Calculated properties

| Formula | System | Functional | HOMO energy relative to the vacuum level on the atom's side [eV] | Bottom empty electronic level, measured from the vacuum level on the side where the atom sits [eV] |
|---|---|---|---|---|
| one Rh adatom on free-standing monolayer 1H-MoS2 with two S vacancies, one per face at the closest possible separation, under 6% biaxial tensile strain | adsorption configuration, supercell of 79 atoms excluding the adatom | HSE06+rVV10 on r2SCAN+rVV10 geometries | -6.11 | -5.36 |
| one Ag atom on a substrate-free 1H-WS2 single layer with an isolated S vacancy in the upper atomic plane of S | adsorbed state reached from the upper face, periodic substrate layer of 80 atoms | r2SCAN+rVV10 | -4.66 | -4.26 |